formula; system; functional; remark; Eb (positive = bound) vs. 2 isolated interstitial H atoms 4.1 Å into a-SiO2, EF at the VBM of a-InGaZnO4 [eV]
O vacancy with 2 added H atoms near the amorphous SiO2/amorphous InGaZnO4 interface; a-SiO2 side of interface 1, d = 0.3 Å; DFT-HSE06; "one site in one model; a nearby site is lower; a lower state of another sort isn't counted; the passivant doesn't stay bonded at the defect; its depth differs with its charge; not checked against measurements"; 0.32